Calculated properties

Within HSE06, Pd₆RhW (P4/mmm) is found to have a calculated band gap of 0.00 eV. Mg4AuCu2Ga (R-3m) was studied in r²SCAN, where its mean atomic volume equals 16.5 Å^3/atom. NbNO₅ (P4/nmm) was studied in r²SCAN, where its calculated band gap equals 2.69 eV. NiTiO3 (R32) (R32 order with 88% unlike pairs) was studied in PBEsol (remark: not the ground state), where its maximum local spin moment equals 1.492 Bohr magnetons. Experimentally, NiTiO3 (R-3) has an ordered moment of 2.3 μB (for Ni, neutron diffraction). Pb₄PdPt (P4/mmm) was studied in TM, where its D(E) averaged from about 0.2 eV below to about 0.2 eV above E_F equals 0.541 states/eV per atom. ScInO3 (Pmn21) was studied in MACE-MPA-0+D3(BJ) (machine-learned potential) (remark: without LO-TO splitting), where its top zone-centre optical mode equals 628 cm-1. NaCl-type ErP ((110) plane strained biaxially by +3.6%, remaining dimensions unchanged) was studied in PET-OMat-S (machine-learned potential) (remark: not the ground state), where its elastic strain energy equals 34.95 meV/atom and its ⟨σ_∥⟩ (tension positive) equals 6.553 GPa. HfZrSeO5 (Pm) (-1.5% uniaxial strain along [010]) was studied in HSE06+D3 (remark: doubtful: the differences between the cells may be largely numerical noise or rounding), where its CBM effective mass equals 0.57 m₀. Within optB86b-vdW, Au3Al (Immm) is found to have a mean atomic volume of 16.9 Å^3/atom. Within optB88-vdW, Ga₂SrP₂ (P6₃/mmc) is found to have a mean atomic volume of 23.2 Å^3/atom. Within PBEsol, TiNbMoAl2 (P-1) is found to have a mean atomic volume of 15.8 Å^3/atom. Within MS-B86bl, In₈Co (P6̄2m) (biaxial ε_∥ = -0.75%, (0001) plane) is found to have a D(E) averaged from about 0.2 eV below to about 0.2 eV above E_F of 0.453 states/eV per atom. GaNiPtTi (F4̄3m) was studied in r²SCAN, where its D(E) averaged from about 0.2 eV below to about 0.2 eV above E_F equals 0.771 states/eV per atom and its average v_F equals 3.053 10⁵ m/s. Within r²SCAN, CdLaPSe (R3̄m) is found to have a Hill-averaged shear modulus G_H of 14.46 GPa, a Young's modulus (Voigt–Reuss–Hill average) of 37.03 GPa, an elastic stiffness constant C11 of 87.80 GPa, an elastic stiffness constant C12 of 31.79 GPa and an elastic stiffness constant C13 of 16.80 GPa. Within r²SCAN, C4H4N8O2 (P21/c) (+1.2% uniaxial strain along [001]) is found to have a calculated direct gap E_g,dir of 2.631 eV. Within PBEsol, SrSiF₆ (R3̄) is found to have a CBM effective mass of 0.58 m₀. Within BLYP+D3(BJ), Zn₂PbMg₃S₆ (P1) (remark: doubtful: it includes the strain energy of another functional's geometry) is found to have a formation energy per atom of -1.25 eV per atom. Within HSE06, ordered Sr₀.₅Ca₀.₅As₂ (C2/m) is found to have a D(E) averaged from about 0.2 eV below to about 0.2 eV above E_F of 0.259 states/eV per atom. ordered Sn₁.₅SiGe₀.₅N₄ (Cm) (5 GPa) was studied in LDA, where its mean atomic volume equals 10.4 Å^3/atom. Within PBEsol, GaCu₂CoSc₄ (R3̄m) ((101̄0) plane strained biaxially by +2.4%, remaining dimensions unchanged) is found to have a D(E) averaged from about 0.2 eV below to about 0.2 eV above E_F of 0.641 states/eV per atom, an elastic strain energy of 13.18 meV/atom and a ⟨σ_∥⟩ (tension positive) of 5.048 GPa. CuPd₂Ta (P4/mmm) was studied in r²SCAN, where its mean atomic volume equals 14.7 Å^3/atom. Ga₂CuPd (P4/mmm) was studied in PBEsol (remark: without LO-TO splitting), where its top zone-centre optical mode equals 211 cm-1. ordered Pd₅Al₀.₅Ga₀.₅As (I4/mmm) was studied in HSE06, where its formation energy per atom equals -0.73 eV per atom. Bi₂Ba₃Se₇ (I4/mmm) was studied in r²SCAN, where its mean atomic volume equals 33.4 Å^3/atom. Y3Zn2Ga (P-3m1) (+0.8% biaxial strain in the (0001) plane) was studied in LDA, where its calculated band gap equals 0.00 eV. Within SCAN, BeCdMg₄S₆ (P2/m) is found to have a calculated band gap of 2.31 eV. Cu₂Fe₅Cr (I4/mmm) was studied in r²SCAN (remark: doubtful), where its D(E) averaged from about 0.2 eV below to about 0.2 eV above E_F equals 0.690 states/eV per atom, its spin polarization ratio near the Fermi energy equals -61.71 %, its maximum local spin moment equals 3.104 Bohr magnetons and its μ_orb of the most magnetic element equals 0.055 Bohr magnetons. Ni₅PdPtMn (P4/mmm) was studied in TM, where its D(E) averaged from about 0.2 eV below to about 0.2 eV above E_F equals 1.156 states/eV per atom, its spin polarization ratio near the Fermi energy equals -37.70 % and its maximum local spin moment equals 3.395 Bohr magnetons. Ni₂CoMoSi₅ (Imm2) (biaxial ε_∥ = +1%, (100) plane) was studied in r²SCAN, where its D(E) averaged from about 0.2 eV below to about 0.2 eV above E_F equals 0.504 states/eV per atom, its elastic strain energy equals 2.667 meV/atom and its ⟨σ_∥⟩ (tension positive) equals 3.333 GPa. Ga₅In₂N₇ (R3m) was studied in GFN1-xTB (tight binding) (remark: without LO-TO splitting), where its top zone-centre optical mode equals 513 cm-1. H2CdF4 (C2/m) (at 5 GPa) was studied in HSE06, where its CBM effective mass equals 0.49 m₀. ZrVN2 (P3m1) (+2% biaxial strain in the (0001) plane) was studied in PBEsol (remark: doubtful), where its elastic strain energy equals 8.181 meV/atom.